DFT-r2SCAN run on MnNi5 (Cmmm) finished: μ_Mn = 3.53 Bohr magnetons
DFT-r2SCAN run on Co₂Pd (P3̄m1) finished: average Bader volume of Co = 11.2 Å³, average Bader volume of Pd = 14.4 Å³
DFT-r2SCAN run on Y₆PtSe₂S₃ (C2/m) finished: L* (CIELAB colour) = 71, a* value = 2, yellowness (b*) = 32, C*_ab = 32
DFT-r2SCAN run on Hf2RuAu3 (P4mm) finished: bare Drude plasma energy = 2.88 eV, minimum unscreened plasma energy over polarizations = 2.82 eV, first (lowest) plasmon energy = 12.31 eV, solar absorptance of an opaque sample = 51 %, visible transmittance T_vis at a film thickness of 10 nm = 22 %, width of the hyperbolic region = 0.00 eV
DFT-HSE06 run on KAuO₂ (Pmmm) finished: calculated band gap = 2.87 eV
DFT-r2SCAN run on Y₂PdAu (P4/mmm) finished: shortest Y–Au bond length = 3.07 angstrom, shortest Y–Pd bond length = 3.07 angstrom
r²SCAN+U run on Sr₂TiMoO₆ (Pmmm) finished: net magnetic moment μ = 0.00 μ_B/atom
DFT-r2SCAN run on Sc₃Pd₄Ga₂ (C2/m) finished: average volume per atom = 17.5 Å³ per atom
DFT-r2SCAN run on Rb2AgSc3F12 (R-3m) finished: number of electrons in occupied 4p states per Rb atom = 6.0, band center ε_4p − E_VBM of occupied Rb states = -9.31 eV, number of electrons in occupied 4d states per Ag atom = 10, band center ε_4d − E_VBM of occupied Ag states = -0.53 eV, number of electrons in occupied 3d states per Sc atom = 1.0, band center ε_3d − E_VBM of occupied Sc states = -4.66 eV
DFT-r2SCAN run on Mg₄PdAg (F4̄3m) finished: partial DOS of Pd 4d states at E_F per eV and Pd atom = 0.13, partial DOS of Ag 4d states at E_F per eV and Ag atom = 0.032
DFT-r2SCAN run on ScHf₃Mo₈ (R3m) finished: ρλ product along the least favorable axis = 14.7 ×10⁻¹⁶ Ω m²
DFT-r2SCAN run on TaCrCo (Imma) finished: average Bader volume of Ta = 14.9 Å³, average Bader volume of Cr = 11.6 Å³, average Bader volume of Co = 13.2 Å³